We ran r2SCAN+rVV10//rev-vdW-DF2 on the reaction Co(iPr-dad)2* → Co(CH3CH(CH3)NCHCHNC(CH3)CH3)(iPr-dad)* + H* on Al/Co-terminated CoAl(110) (iPr-dad: 1,4-diisopropyl-1,4-diazabutadiene) (remark: the same calculation in rev-vdW-DF2 missed its lab check; the energy of spin polarization is rev-vdW-DF2's; the program warned about an electronic state; the slab's lower magnetic state isn't used) and found that its activation energy from the adsorbed reactant is 0.14 eV. When the reaction C2H4* → 2 CH2* on Mo/Si-terminated tetragonal MoSi2(110) is calculated with RPBE//rev-vdW-DF2, the activation energy from the adsorbed reactant is 1.42 eV and the energy of the activated complex relative to the reactant in the gas phase is 1.06 eV. When the dissociation of adsorbed Al(CH₃)ClF into adsorbed Al(CH₃)F and Cl on the Al/Ir-terminated IrAl(110) surface is calculated with RPBE//rev-vdW-DF2, the activation energy from the adsorbed reactant is 0.39 eV and the energy of the activated complex relative to the reactant in the gas phase is -0.76 eV. When the dissociation of adsorbed SiBrN(CH₃)₂ into adsorbed N(CH₃)₂ and SiBr on the Si-terminated C54 TiSi₂(111) surface is calculated with optB88-vdW//rev-vdW-DF2 (remark: the same calculation in rev-vdW-DF2 missed its lab check), the activation energy from the adsorbed reactant is 0.59 eV. We ran rev-vdW-DF2 on Ti(C₂H₅)Cl₃(ads) → Ti(C₂H₄)Cl₃(ads) + H(ads) on Al-terminated γ-TiAl(110) (remark: this method missed its lab check; further bonds break past the saddle) and found that its activation energy from the adsorbed reactant is 0.88 eV. When the reaction NHN* → N2* + H* on N-terminated ε-TaN(10-11) is calculated with optB88-vdW//rev-vdW-DF2 (remark: the same calculation in rev-vdW-DF2 missed its lab check), the activation energy from the adsorbed reactant is 1.37 eV. We ran RPBE//rev-vdW-DF2 on the reaction Rh(Me-amd)(CO)2* → Rh(Me-amd)(CO)* + CO* on Al/Rh-terminated RhAl(110) (Me-amd: N,N'-dimethylacetamidinate) and found that its activation energy from the adsorbed reactant is 0.25 eV and its energy of the activated complex relative to the reactant in the gas phase is -0.75 eV. We ran RPBE//rev-vdW-DF2 on the reaction SiHF2* → SiF2* + H* on Rh(111) (remark: the saddle is mainly another motion than the bond's breaking; the top lies below the separated reactants or products) and found that its activation energy from the adsorbed reactant is -0.01 eV. We ran RPBE//rev-vdW-DF2 on CH₂CCHCCH₂(a) → CH₂CCHCCH(a) + H(a) on the Al-terminated (001) face of θ-CuAl₂ and found that its activation energy from the adsorbed reactant is 1.17 eV. We ran RPBE//rev-vdW-DF2 on the reaction CH3C(CH2)C(CH2)(CH3)O* → dmbd* + O* on Ru(10-11) (dmbd: 2,3-dimethylbutadiene) and found that its activation energy from the adsorbed reactant is 0.52 eV. We ran optB88-vdW//rev-vdW-DF2 on the reaction CHNCH* → HCN* + CH* on Si-terminated CoSi2(111) (remark: the same calculation in rev-vdW-DF2 missed its lab check) and found that its activation energy from the adsorbed reactant is 1.08 eV. When the dissociation of adsorbed CCH₂CH₂CCCH₂CHC into adsorbed CCH₂CH₂CCCHCHC and H on Ir(111) is calculated with optB88-vdW//rev-vdW-DF2 (remark: the same calculation in rev-vdW-DF2 missed its lab check), the activation energy from the adsorbed reactant is 1.11 eV. When the reaction NiCp(NO)* → Ni(Cp)* + NO* on Ni/Si-terminated NiSi(010) (axes b < a < c) is calculated with optB88-vdW//rev-vdW-DF2 (remark: the same calculation in rev-vdW-DF2 missed its lab check), the activation energy from the adsorbed reactant is 0.28 eV and the energy of the activated complex relative to the reactant in the gas phase is -2.65 eV. We ran RPBE//rev-vdW-DF2 on SiHOC(CH₃)(CHC(CH₃)(O))(ads) → SiOC(CH₃)(CHC(CH₃)(O))(ads) + H(ads) on Mo(111) (remark: the barrier may be far too high, as the path may not begin at the reactant's lowest pose) and found that its activation energy from the adsorbed reactant is 0.33 eV. We ran r2SCAN+rVV10//rev-vdW-DF2 on the elementary step Mo(HBr)NBr* → MoNBr* + HBr* on the Mo/N termination of β-Mo₂N(001) (remark: the same calculation in rev-vdW-DF2 missed its lab check) and found that its activation energy from the adsorbed reactant is 0.24 eV. We ran r2SCAN+rVV10//rev-vdW-DF2 on SiH₂CH₂CHCH₂* -> SiHCH₂CHCH₂* + H* on IrSi(011) with Si termination, in the b < a < c setting (remark: the same calculation in rev-vdW-DF2 missed its lab check) and found that its activation energy from the adsorbed reactant is 0.33 eV.